Computed values

Calculations on Ca2Ga2SiO6(OH)2 (I-42m, No. 121) with r2SCAN yield a position of the strongest Raman peak of 504 cm⁻¹, an area % of the strongest Raman peak of 40, a scattering efficiency per unit path length and solid angle of the strongest Raman peak of 69 ×10⁻⁹ per cm per sr, a total Raman efficiency S_tot of 170 ×10⁻⁹ per cm per sr and an average high-frequency dielectric constant ε∞ of 2.88. With r2SCAN+rVV10 and r2SCAN, we obtain for YCuTe2 (P3m1, No. 156) a position of the strongest Raman peak of 111 cm⁻¹, an area % of the strongest Raman peak of 31, a scattering efficiency per unit path length and solid angle of the strongest Raman peak of 3200 ×10⁻⁹ per cm per sr, a total Raman efficiency S_tot of 10000 ×10⁻⁹ per cm per sr and an average high-frequency dielectric constant ε∞ of 10.79. Calculations on AgAlP2S6 (Fdd2, No. 43) with r2SCAN yield a position of the strongest Raman peak of 392 cm⁻¹, an area % of the strongest Raman peak of 38, a scattering efficiency per unit path length and solid angle of the strongest Raman peak of 1300 ×10⁻⁹ per cm per sr, a total Raman efficiency S_tot of 3400 ×10⁻⁹ per cm per sr and an average high-frequency dielectric constant ε∞ of 5.12. Calculations on rippite (KNbSi2O7) with r2SCAN yield a position of the strongest Raman peak of 713 cm⁻¹, an area % of the strongest Raman peak of 49, a scattering efficiency per unit path length and solid angle of the strongest Raman peak of 350 ×10⁻⁹ per cm per sr, a total Raman efficiency S_tot of 700 ×10⁻⁹ per cm per sr and an average high-frequency dielectric constant ε∞ of 3.01. With r2SCAN, we obtain for LiDyW2O8 (lithium dysprosium double tungstate) (P2/c, No. 13) a position of the strongest Raman peak of 921 cm⁻¹, an area % of the strongest Raman peak of 30, a scattering efficiency per unit path length and solid angle of the strongest Raman peak of 390 ×10⁻⁹ per cm per sr, a total Raman efficiency S_tot of 1300 ×10⁻⁹ per cm per sr and an average high-frequency dielectric constant ε∞ of 4.06. With r2SCAN, we obtain for La3AuGeS7 (P6_3, No. 173) a position of the strongest Raman peak of 359 cm⁻¹, an area % of the strongest Raman peak of 36, a scattering efficiency per unit path length and solid angle of the strongest Raman peak of 1300 ×10⁻⁹ per cm per sr, a total Raman efficiency S_tot of 3600 ×10⁻⁹ per cm per sr and an average high-frequency dielectric constant ε∞ of 6.98. Calculations on Y3Au3Sb4 (I-43d, No. 220) with r2SCAN yield a position of the strongest Raman peak of 147 cm⁻¹, an area % of the strongest Raman peak of 28, a scattering efficiency per unit path length and solid angle of the strongest Raman peak of 34000 ×10⁻⁹ per cm per sr, a total Raman efficiency S_tot of 120000 ×10⁻⁹ per cm per sr and an average high-frequency dielectric constant ε∞ of 22.62. With r2SCAN, we obtain for Ca3Al2Si3O12 (Ia-3d, No. 230) a position of the strongest Raman peak of 878 cm⁻¹, an area % of the strongest Raman peak of 42, a scattering efficiency per unit path length and solid angle of the strongest Raman peak of 23 ×10⁻⁹ per cm per sr, a total Raman efficiency S_tot of 54 ×10⁻⁹ per cm per sr and an average high-frequency dielectric constant ε∞ of 3.05. With r2SCAN, we obtain for CaIn2ZrO6 (R3) a position of the strongest Raman peak of 264 cm⁻¹, an area % of the strongest Raman peak of 15, a scattering efficiency per unit path length and solid angle of the strongest Raman peak of 49 ×10⁻⁹ per cm per sr, a total Raman efficiency S_tot of 320 ×10⁻⁹ per cm per sr and an average high-frequency dielectric constant ε∞ of 4.15. Calculations on D03 Fe3Co (Fm-3m, No. 225) with r2SCAN yield a position of the strongest Raman peak of 254 cm⁻¹. With r2SCAN, we obtain for TiGeO4 (I-4m2, No. 119) a position of the strongest Raman peak of 195 cm⁻¹, an area % of the strongest Raman peak of 27, a scattering efficiency per unit path length and solid angle of the strongest Raman peak of 360 ×10⁻⁹ per cm per sr, a total Raman efficiency S_tot of 1300 ×10⁻⁹ per cm per sr and an average high-frequency dielectric constant ε∞ of 4.86. Calculations on CaHfO3 (calcium hafnate) (P4mm, No. 99) with r2SCAN yield a position of the strongest Raman peak of 76 cm⁻¹, an area % of the strongest Raman peak of 46, a scattering efficiency per unit path length and solid angle of the strongest Raman peak of 260 ×10⁻⁹ per cm per sr, a total Raman efficiency S_tot of 570 ×10⁻⁹ per cm per sr and an average high-frequency dielectric constant ε∞ of 3.88. With r2SCAN, we obtain for YScV2O8 (I-4m2, No. 119) a position of the strongest Raman peak of 368 cm⁻¹, an area % of the strongest Raman peak of 24, a scattering efficiency per unit path length and solid angle of the strongest Raman peak of 350 ×10⁻⁹ per cm per sr, a total Raman efficiency S_tot of 1500 ×10⁻⁹ per cm per sr and an average high-frequency dielectric constant ε∞ of 4.31. With r2SCAN+rVV10 and r2SCAN, we obtain for wurtz-kesterite Ag2CdSnS4 a position of the strongest Raman peak of 335 cm⁻¹, an area % of the strongest Raman peak of 39, a scattering efficiency per unit path length and solid angle of the strongest Raman peak of 6700 ×10⁻⁹ per cm per sr, a total Raman efficiency S_tot of 17000 ×10⁻⁹ per cm per sr and an average high-frequency dielectric constant ε∞ of 6.60. Calculations on Au2TiAl (Fm-3m) with r2SCAN yield a position of the strongest Raman peak of 80 cm⁻¹. Calculations on MgZrO3 (magnesium zirconate) (R3c, No. 161) with r2SCAN yield a position of the strongest Raman peak of 220 cm⁻¹, an area % of the strongest Raman peak of 14, a scattering efficiency per unit path length and solid angle of the strongest Raman peak of 51 ×10⁻⁹ per cm per sr, a total Raman efficiency S_tot of 360 ×10⁻⁹ per cm per sr and an average high-frequency dielectric constant ε∞ of 4.02. Calculations on Cu2CdSiTe2S2 (C2, No. 5) with r2SCAN yield a position of the strongest Raman peak of 278 cm⁻¹, an area % of the strongest Raman peak of 27, a scattering efficiency per unit path length and solid angle of the strongest Raman peak of 5300 ×10⁻⁹ per cm per sr, a total Raman efficiency S_tot of 19000 ×10⁻⁹ per cm per sr and an average high-frequency dielectric constant ε∞ of 8.74. Calculations on Ag3(SO4)F (P-43m) with r2SCAN yield a position of the strongest Raman peak of 965 cm⁻¹, an area % of the strongest Raman peak of 59, a scattering efficiency per unit path length and solid angle of the strongest Raman peak of 240 ×10⁻⁹ per cm per sr, a total Raman efficiency S_tot of 400 ×10⁻⁹ per cm per sr and an average high-frequency dielectric constant ε∞ of 3.43. Calculations on marcasite-type iron diselenide (Pnnm, No. 58) with r2SCAN yield a position of the strongest Raman peak of 194 cm⁻¹, an area % of the strongest Raman peak of 84, a scattering efficiency per unit path length and solid angle of the strongest Raman peak of 41000 ×10⁻⁹ per cm per sr, a total Raman efficiency S_tot of 49000 ×10⁻⁹ per cm per sr and an average high-frequency dielectric constant ε∞ of 18.06. Calculations on C11H10Cl2N4OZn (Fdd2) with r2SCAN+rVV10 and r2SCAN yield a position of the strongest Raman peak of 72 cm⁻¹, an area % of the strongest Raman peak of 11, a scattering efficiency per unit path length and solid angle of the strongest Raman peak of 130 ×10⁻⁹ per cm per sr, a total Raman efficiency S_tot of 1200 ×10⁻⁹ per cm per sr and an average high-frequency dielectric constant ε∞ of 2.74. With r2SCAN, we obtain for Na3RuH7 (P42/mnm) a position of the strongest Raman peak of 2082 cm⁻¹, an area % of the strongest Raman peak of 38, a scattering efficiency per unit path length and solid angle of the strongest Raman peak of 500 ×10⁻⁹ per cm per sr, a total Raman efficiency S_tot of 1300 ×10⁻⁹ per cm per sr and an average high-frequency dielectric constant ε∞ of 3.20. Calculations on Ca2InGaO5 (Cmc21) with r2SCAN yield a position of the strongest Raman peak of 612 cm⁻¹, an area % of the strongest Raman peak of 12, a scattering efficiency per unit path length and solid angle of the strongest Raman peak of 20 ×10⁻⁹ per cm per sr, a total Raman efficiency S_tot of 170 ×10⁻⁹ per cm per sr and an average high-frequency dielectric constant ε∞ of 3.73. With r2SCAN, we obtain for La3CuGeS7 (P63) a position of the strongest Raman peak of 363 cm⁻¹, an area % of the strongest Raman peak of 40, a scattering efficiency per unit path length and solid angle of the strongest Raman peak of 1300 ×10⁻⁹ per cm per sr, a total Raman efficiency S_tot of 3200 ×10⁻⁹ per cm per sr and an average high-frequency dielectric constant ε∞ of 6.71. With r2SCAN+rVV10 and r2SCAN, we obtain for SbBO3 (Cc) a position of the strongest Raman peak of 354 cm⁻¹, an area % of the strongest Raman peak of 32, a scattering efficiency per unit path length and solid angle of the strongest Raman peak of 170 ×10⁻⁹ per cm per sr, a total Raman efficiency S_tot of 520 ×10⁻⁹ per cm per sr and an average high-frequency dielectric constant ε∞ of 3.58.